RPBE ΔSCF on r2SCAN+rVV10 geometries predicts that a surface Ru atom (bonded to H, 6 Al and 4 Ru; level with the adsorbate-free surface's top heavy atom; one of 3 alike) beside reacted SiH3(NEt2) (split into C4H11NSi (on Al and Ru) and 2 × H (on Ru)) on clean RuAl(110) (θ = 1.00 nm⁻²) (remark: its lab check passed, but had no case like this; its calibration, in a metal, may not carry over; other products may be lower) has a Ru 3d5/2 binding energy (referenced to the Fermi level, calibrated to one measured line) of 278.68 eV.
PBEsol predicts that shandite-type In2Ni3S2 (relaxed using the r2SCAN functional) has a ρλ along the a axis at constant λ of 17.2 ×10⁻¹⁶ Ω m², a ρ₀λ product along c (constant mean free path approximation) of 34.8 ×10⁻¹⁶ Ω m² and a resistivity times electron mean free path (same λ for all states, from the directional mean of the conductivity) of 20.7 ×10⁻¹⁶ Ω m².
LDA predicts that zinc blende GaN with Mg on 12.5% of the cation sites and Hf on 12.5% of the cation sites (stress-free, one quasi-random Ga36Mg6Hf6N48 cell) (remark: not checked against measurements) has an energy above the wurtzite phase of 11.7 meV per formula unit.
rev-vdW-DF2 predicts that Al(CH3CH(CH2)CH3)(acac) adsorbed on Al-terminated θ-CuAl2(001) (acac: acetylacetonate) has a shortest adsorbate-surface Al-Al bond length of 2.67 Å, a nearest surface Al distance from adsorbate C of 2.17 Å, a nearest surface Al distance from adsorbate O of 1.87 Å, a d(Al–C) in the adsorbate of 1.97 Å, a longest C–C bond in the adsorbed species of 1.54 Å and a length of the longest Al-O bond within the adsorbed species of 1.86 Å.
BEEF-vdW on rev-vdW-DF2 geometries gives an ordered monolayer of the phosphonic acid C6H6F9O3P (R-PO(OH)2 → RPO3H* + ½ H2, R = 1H,1H,2H,2H-perfluorohexyl) on bare Mo(110) (3.58 molecules per nm², 1 per cell) (remark: this kind of calculation missed its lab check; such changes were mostly too negative) a coating-induced work function change of -0.02 eV.
r2SCAN gives wz-GaN:Zn,Mo with 12.5% Zn and 4.17% Mo as percentages of all cation sites (stress-free, Ga40Zn6Mo2N48 SQS supercell, one configuration) (remark: not checked against measurements) a thickness coupling coefficient kt² of 1.3 %.
scalar-relativistic r2SCAN predicts that an isolated pair of neutral Sr and I atoms (lowest electronic state found, spin-unrestricted) (remark: spin-contaminated, so the true ground state's may differ) has a Nα − Nβ at R = 1.5 Å of 1.
PBE0-D3(BJ)//ωB97X-D3(BJ) gives the gas-phase dissociative ionization e⁻ + SeHMe → SeMe + H⁺ + 2 e⁻ (remark: not checked against measurements) a thermodynamic threshold energy at 0 K of 16.72 eV.
PBEsol + Kubo-Greenwood predicts that random substitution of silicon by titanium in TiSi2 (titanium disilicide) (Cmcm) (12.1 defects per 100 lattice sites, i.e. 18% of the Si sublattice, static lattice, directionally averaged) (remark: not checked against measurements; a cell changed shape, which a film might not allow) has a ρ0 of 192 μΩ cm and a residual electrical resistivity normalized by defect concentration of 16 μΩ cm per % of sites.
r2SCAN predicts that an O atom (bonded to 1 In and 2 Ga; 3.41 Å from the defect) at an O vacancy holding two H (charge +2; as one H on metal and a hydroxyl; the missing O was bonded to 3 Ga; nearest metals Ga at 2.0 Å, Ga at 2.2 Å, Ga at 2.6 Å, Ga at 3.2 Å and Ga at 3.4 Å) in amorphous In-Ga oxide (In:Ga = 1:5) (remark: such values missed their lab check; a learned potential made the glass) has a ¹⁷O quadrupolar coupling constant C_Q of 5.92 MHz and an asymmetry parameter η of the electric field gradient tensor of 0.71.
r2SCAN+rVV10 gives the reaction [CH3O3S]* + HfCl4 → Cl* + [CH3O3S]HfCl3 at a full inhibitor layer of methanesulfonic acid (bound by MeSO3H + OH* → CH3SO3* + H2O; 3.4 per nm²) on amorphous SiO2 with 4.1 OH per 100 Å² of surface (simulation cell cross-section 1.45 nm²) (remark: one patch of a glass that a learned potential made; the slab has a lower form) a QTAIM charge of the reacting Si atom at the transition state of 3.29 e, a QTAIM charge of the reacting O atom at the transition state of -1.47 e, a QTAIM charge of the reacting Hf atom at the transition state of 2.57 e and a QTAIM charge of the reacting Cl atom at the transition state of -0.71 e.
r2SCAN+rVV10 gives the etch step HBr(g) → Br (on 1 Hf) + H (on 1 O) (HBr splitting its H-Br bond, starting over Hf and O) on hydroxylated monoclinic HfO2(001) surface bearing 7.6 bridging OH/nm² (1.06 nm^2 surface supercell) a zero-point energy correction to the reaction energy, from separated reactants to product of 0.15 eV.
LC-ωPBE-D3(BJ)/SMD//B3LYP-D4 predicts that Ge–H bond oxidation in GeH(GeH3)F-H (germanium cluster model) by aqueous peracetic acid (PAA) (stepwise oxidation mechanism, 3 additional explicit waters, etchant concentration 1 mol/L) (remark: this method missed its lab check; the change with temperature is unreliable; B3LYP-D4 and ωB97M-V disagree, so the saddle may be misplaced; ωB97M-V's barriers for Ge and SiGe are far above those from measured etch rates) has a log10 of the per-bond transition state theory rate in s⁻¹ at 80 °C in 1 M etchant of -11.6.
G0W0@PBEsol on r2SCAN+rVV10 geometries predicts that rutile TiO2 ((101) film at -0.5% biaxial strain, space group P21/c) (remark: not checked against measurements) has a calculated Eg of 3.5 eV.
r2SCAN predicts that a nearest-neighbor v_Al–O_N pair in w-aluminium nitride (charge state -2) has an Al Bader charge (mean of 3 atoms, 2.3 Å from defect centre) of 2.42 e, a N Bader charge (mean of 2 atoms, 2.7 Å from defect centre) of -2.32 e, a q_Bader(N) for one atom 2.8 Å from the defect center of -2.34 e, a q_Bader(N) for one atom 3.2 Å from the defect center of -2.40 e, an Al Bader charge (mean of 2 atoms, 3.2 Å from defect centre) of 2.39 e and an Al Bader charge (mean of 2 atoms, 3.3 Å from defect centre) of 2.40 e.
PW6B95-D3(BJ)//ωB97X-D3(BJ) predicts that the product complex of the gas-phase reaction Si(CH3)3(NHSi(CH3)3) + Si(OH)(OSiH3)3 → Si(OH)(CH3)3 + Si(CH3)3(NHSi(OSiH3)3) (singlet; second reactant: a molecular model of a lone silanol; surface modeled: silica) (remark: not checked against measurements) has an enthalpy at 298 K with respect to the infinitely separated reactants of -48.0 kJ/mol.
LAK on r2SCAN geometries gives β-Ga2O3 (C2/m) with Cl on 1.67% of the O sites (9.5×10²⁰ cm⁻³) (periodic array of neutral dopants, site beside 3 Ga (1 of them tetrahedral), at the undoped r2SCAN lattice, no spin-orbit coupling) (remark: not checked against measurements) a dopant scattering strength for electrons 1.19 eV from the band edge at scattering vector 0.67 Å⁻¹, as rms matrix element times cell volume of 33 eV Å³.
r2SCAN predicts that O vacancy near the amorphous HfO2/amorphous InGaZn4O7 interface (0.2 Å into the amorphous HfO2 from interface 1, total charge 0, reaction: the O vacancy + H2 → 2 H on its cations) (remark: one path at one site in one model; more than one step, with one saddle converged; not checked against measurements) has an apparent activation energy relative to the separated neutral site and gas-phase H2 of 0.90 eV.
RPBE + a Boltzmann size-effect model predicts that InNi2Sc (Fm-3m) (orientation-averaged, single crystal, diffuse surface scattering (p = 0)) (remark: not checked against measurements; its bulk resistivity comes from a calculation that missed its lab check) has a resistivity of a 5 nm wide square wire at 295 K of 34.8 μΩ cm, a resistivity of a 10 nm wide square wire at 295 K of 24.6 μΩ cm, a resistivity of a 20 nm wide square wire at 295 K of 19.6 μΩ cm and a resistivity of a 50 nm wide square wire at 295 K of 16.8 μΩ cm.
LC-ωPBE-D3(BJ)/SMD//B3LYP-D4 predicts that the aqueous cleavage of the Si-O bond of SiF3-OSi(OH)3 (a cluster model of SiO2) by F⁻ (3 further explicit waters, etchant at 1 mol/L, an alternative to the lowest path found, associative path) (remark: this method missed its lab check; rough, as a constrained structure stands in for a saddle) has a Δ‡G at 25 °C (greatest increase from the reactants or any preceding local minimum) of 50.0 kJ/mol.
rev-vdW-DF2 gives CH3CO(a) → CH3(a) + CO(a) on oxygen-precovered ruthenium (0001) at 13.8 O nm⁻² (cell cross-section 1.02 nm^2) (remark: the layer rearranges into a higher form than its reference, and a lower one may exist) a dTS(C–C) of the breaking bond of 1.86 Å, an imaginary frequency of the transition state (magnitude, rigid slab) of 387 1/cm, a net charge on the adsorbate at the saddle point (Bader partitioning) of 0.03 e and a zero-point vibrational energy correction to the forward reaction barrier of -0.04 eV.
one-shot HSE06 on r2SCAN+rVV10 orbitals and geometries predicts that a vacuum-separated ZrO2 (111) slab containing 5 cation planes and constructed from the non-centrosymmetric orthorhombic structure (space group Pca2_1) (polar axis [001], coverage of 2 H2O per 46 Å² on each face, with 1 H⁺ per 46 Å² shifted from the positive face to the negative face) (remark: not checked against measurements) has a surface energy per unit area (mean of both faces, relative to the crystal and free H2O at 0 K) of 0.4 J m⁻², a formation energy relative to monoclinic P21/c bulk and gas-phase H2O at 0 K of 164.3 meV per cation, an energy of the parent bulk crystal relative to the bulk monoclinic (P21/c) phase of 62.4 meV per cation and a cumulative H2O adsorption energy per cell on the initially bare film (negative if energetically favoured) of -5.075 eV.
r2SCAN gives a Ga atom (with a share of the trapped electrons; neighbours O at 1.90, 1.91 and 1.98 Å; nearest metal Ga at 2.67 Å; 1.31 Å from the defect) at an O vacancy (charge 0; the missing O was bonded to 1 In and 2 Ga; nearest metals Ga at 1.3 Å, Ga at 1.7 Å, In at 2.5 Å, Ga at 3.1 Å and Ga at 3.4 Å) in amorphous mixed oxide of indium, gallium and zinc in the atomic proportions 1:4:1 (remark: such values missed their lab check; a learned potential made the glass; the sign means little, as η is near 1) a ⁷¹Ga quadrupole coupling C_Q (eQV_zz/h) of 27.3 MHz and an asymmetry parameter η of the electric field gradient tensor of 0.85.
transition-state theory on optB88-vdW//r2SCAN+rVV10 gives the reaction [C5H9O2]* + MoO2Cl2 → Cl* + [C5H9O2]MoO2Cl* at a full inhibitor layer of pivalic acid (bound by tBuCOOH → C5H9O2* + ½ H2; 3.9 per nm²), less one molecule per cell, on bare TiN(100) (1.78 nm² cell, gas at 10 Pa) (remark: not checked against measurements; a higher saddle may lie on the way; an unconfirmed saddle; other bonds change too; the adsorbed precursor is ionized, so this holds only at about one per cell; the product can fall back, so it assumes a further step that takes 1 s; with estimated vibrations) a log₁₀ of the net reaction rate per surface site (s⁻¹) at 250 °C, side reactions ignored of -24.2, a log₁₀ of the net reaction rate per surface site (s⁻¹) at 400 °C, side reactions ignored of -22.2 and a log₁₀ of the net reaction rate per surface site (s⁻¹) at 550 °C, side reactions ignored of -20.9.